Computed values

DFT (r2SCAN) predicts that Tb(CN₂)F [Cmcm] has a bulk modulus of 92 GPa.
AMSET without the carriers' screening of phonons (r²SCAN's bands fitted to HSE06's, with spin-orbit coupling) predicts that GeSe₂ [Fdd2] has a fraction of hole scattering due to polar phonons in the pure crystal at 900 K of 93 %, an AMSET peak σS² along the most favorable axis divided by σS² along the least favorable axis at equal p-type doping and 900 K of 2.0, a peak thermoelectric power factor (PF) for holes along the most favorable axis calculated with AMSET at 900 K of 3.2 μW/(cm K²), a p-type conductivity at p = 10¹⁹ cm⁻³ and 900 K (AMSET) of 0.00 S/cm and an AMSET carrier mobility at a p-type doping level of 10¹⁹ cm⁻³ and T = 900 K of 0.0 cm²/Vs.
hybrid DFT (HSE06) predicts that CaW2O6 [Pnma] has a largest local moment of 0.22 Bohr magnetons and a saturation magnetisation μ_0M_s of 0.10 T.
Meep, on r²SCAN with the gap of HSE06 gives SrZrTeO₆ [P312] a wire-grid polarizer extinction ratio at 248 nm of 0.4 dB and a transmittance of the wire-grid polariser at a wavelength of 248 nm of 99 %.
r²SCAN+rVV10 gives K₃Cu₈Te₂S₄ [C2/m] a ρ of 5.10 g/cc, a formation energy with respect to competing phases of 0 meV/atom, a cohesive energy of the solid of 3.70 eV atom⁻¹ and a density of states at the Fermi level of 0.27 per eV per atom.
DFT (r2SCAN) gives L12 Cu3Al [Pm-3m] a net transport spin polarization along the majority-spin direction of 0.00 %, a smallest unscreened plasma frequency for any polarisation direction of 9.27 eV, an intraband plasma frequency maximised over crystal directions of 9.27 eV, a resistivity–mean free path product of 6.9 10⁻¹⁶ Ω m², a resistivity–mean free path product along the most favorable axis of 6.9 10⁻¹⁶ Ω m² and a resistivity–mean free path product along the least favorable axis of 6.9 10⁻¹⁶ Ω m².
Boltzmann equation in r²SCAN+rVV10 predicts that CdAlSbTe [R3m] has a relative coherence contribution to the lattice thermal conductivity at room temperature (BTE, r2SCAN) of 0.00 %, a κph anisotropy ratio (max/min, 300 K, r2SCAN-BTE) of 1.40, a minimum principal component of κph(300 K) from the BTE at the r²SCAN level of 6.47 W/mK, an average frequency-normalised phonon linewidth at room temperature (Boltzmann transport, r2SCAN) of 1.00 % and a mean κ_lat at room temperature obtained by solving the phonon Boltzmann equation with r2SCAN force constants of 8.18 W/mK.
r²SCANh, of the electrons alone, at long wavelengths gives zinc-blende CdS a refractive index anisotropy (Δn) of 0.000 and a real part of the refractive index of 2.282. Experimentally, it has a refractive index of 2.5 (hawleyite, at 589 nm). Experimentally, CdS (P63mc) has a size of the birefringence of 0.023 (cadmium yellow pigment).
DFT (r2SCAN) predicts that La₁₁Mg₉Co₄ [Cmmm] has a plasma frequency anisotropy ωp,mid/ωp,max along the principal axes of 0.70, a flat-surface solar absorptance of 40 %, a light transmittance τv of a layer of thickness 200 nm under daylight illumination of 0.00 %, a localised surface plasmon Q factor (−ε1/ε2) for 555 nm light of 0.32, a reflectance at 555 nm of 58 % and a reflectance difference between polarizations at 555 nm of 3 points.
r²SCAN+U predicts that Ni₄TiGeO₈ [R3m] has a calculated direct band gap of 2.30 eV.
r²SCANh, of the electrons alone, at long wavelengths gives alpha-Al₂O₃ [R3̄c] a refractive index anisotropy (Δn) of 0.008 and a real part of the refractive index of 1.733. In the lab, it shows a size of the birefringence of 0.008 (corundum, single crystal, visible) and a refractive index of 1.768 (sapphire, single crystal, at 589.29 nm, 298 K).
DFT (r2SCAN) gives the (310) surface of ThTiO4 [I41/amd] an E_surf of 0.96 J m-2.
hybrid DFT (HSE06) predicts that Ag3PTe4 [Pmn21] has a calculated direct band gap of 0.64 eV.
DFT (r2SCAN) predicts that the delta1-LiZnPO₄(100) surface has an E_surf of 0.68 J m-2.
hybrid DFT (HSE06) gives Na₂Ti₂O₅ [C2/m] an atomic volume of 13.7 Å³/atom.
r²SCAN+rVV10 predicts that the Ba₃Sr₃Bi₂N₂(101̄2) surface [P6₃/mmc] has an E_surf of 0.74 J m-2.
r²SCAN's bands fitted to HSE06's (with spin-orbit coupling) predicts that Li₂HgSiSe₄ [I4̄2m] has an input bandgap (HSE06+SOC) of 2.16 eV.
vdW-DF3-opt2 predicts that SrRhBe [P4/nmm] has a ΔEf of -0.39 eV atom⁻¹.
AMSET (on r²SCAN's bands) predicts that NbTe4Br [P-1] (wavelength: 355, thickness: 2000, diameter: 50, bias: 3, gap: HSE06, bands: semilocal) has an electron drift mobility in the photodiode of 18.8 cm²/Vs and a hole mobility in the photodiode of 21.6 cm²/Vs.
r²SCAN+rVV10 gives the LiScW₂O₈(010) surface [C2/c] an E_surf of 0.75 J m-2.
hybrid DFT (HSE06) predicts that LiSrAs [Pnma] has a calculated direct band gap of 1.68 eV and a calculated band gap in the presence of spin-orbit coupling of 1.61 eV.
hybrid DFT (HSE06) predicts that ScGa₃N₄ [Cm] has a calculated bandgap energy of 3.40 eV.
DFT (r2SCAN) gives the CdZn₄O₅(530) surface [Cmc2₁] an E_surf of 1.10 J m-2.
DFT (r2SCAN) predicts that the Mn₅Co(131) surface [Cmmm] has an E_vac − EF of 4.44 eV.